Compound  Case  Functional  Remark  Thermodynamic charge-state transition energy (+2/+1) from the valence band top of InP [eV]
V_O near the Al₂O₃/InP(001) interface (In-terminated InP)  1.1 Å into the amorphous Al2O3 from interface 1, the upper cation-terminated (001) face of InP against Al2O3, at a site bonded to 2 Al + 1 In  DFT (r2SCAN)  one site in one model; a lower structure may be missing; the same calculation in HSE06 missed its lab check  0.71